Calculated properties

Lu4CS2 [Cmmm, orthorhombic] / r²SCAN / density of states within about 0.2 eV of the Fermi energy: 0.365 states/eV per atom
Hf2Ge [I4/mcm, tetragonal], uniaxial [100] strain of +3% / r²SCAN+SOC (remark: doubtful) / density of states within about 0.2 eV of the Fermi energy: 0.311 states/eV per atom
SrMgTaPt2 [I-4m2, tetragonal] / HSE / density of states within about 0.2 eV of the Fermi energy: 0.820 states/eV per atom / stiffness matrix element C11: 76.97 GPa / stiffness matrix element C12: 139.9 GPa / stiffness matrix element C13: 89.93 GPa / stiffness matrix element C33: 133.8 GPa / stiffness matrix element C44: 33.00 GPa
VCoSi [P-62m, hexagonal] / HSE / density of states within about 0.2 eV of the Fermi energy: 0.152 states/eV per atom / degree of spin polarisation around EF: 8.28 % / maximum local spin moment: 1.436 μ_B
TaSiGe [P3_212, trigonal] / DFT-LDA / density of states within about 0.2 eV of the Fermi energy: 0.356 states/eV per atom
MnFe2Ni [I4/mmm, tetragonal], (001) biaxial strain, ε∥ = +2%, ε⊥ = 0 / DFT-LDA (remark: doubtful) / density of states within about 0.2 eV of the Fermi energy: 1.156 states/eV per atom / average electron speed at the Fermi level: 2.296 10⁵ m/s / degree of spin polarisation around EF: -27.89 % / maximum local spin moment: 2.014 μ_B
ZrMoP [P-62m, hexagonal] / HSE / density of states within about 0.2 eV of the Fermi energy: 0.297 states/eV per atom
CaCuGa2Ge [I4mm, tetragonal] / r²SCAN-L / density of states within about 0.2 eV of the Fermi energy: 0.210 states/eV per atom
Mn2CoB2 [Cmmm, orthorhombic] / r²SCAN+rVV10 / density of states within about 0.2 eV of the Fermi energy: 0.346 states/eV per atom / degree of spin polarisation around EF: 45.93 % / maximum local spin moment: 2.783 μ_B
CaCdSi [P4/nmm, tetragonal] / AM05 / density of states within about 0.2 eV of the Fermi energy: 0.223 states/eV per atom
Al3Ni2 [Immm, orthorhombic], ε_biax = -1% in the (100) plane / HSE (remark: doubtful: it relaxed to a cell whose proportions differ from the given one's by over 8%) / density of states within about 0.2 eV of the Fermi energy: 0.269 states/eV per atom / strain-induced change in total energy: 1.153 meV per atom / average in-plane stress (tensile positive): -1.659 GPa
Zr4N2TeSe [P-6m2] / N12 / density of states within about 0.2 eV of the Fermi energy: 0.444 states/eV per atom
YZrCu2Ga2 [P-6m2, hexagonal] / BEEF-vdW / density of states within about 0.2 eV of the Fermi energy: 0.746 states/eV per atom
Ta2NbPt [Fm-3m, cubic] / TPSS / density of states within about 0.2 eV of the Fermi energy: 0.998 states/eV per atom / average electron speed at the Fermi level: 3.425 10⁵ m/s
AuSn2 [Fm-3m] / OFR2 / density of states within about 0.2 eV of the Fermi energy: 0.530 states/eV per atom
Ti3C2N [P-3m1], on the lattice of Zr3C2N / r²SCAN-L / density of states within about 0.2 eV of the Fermi energy: 0.321 states/eV per atom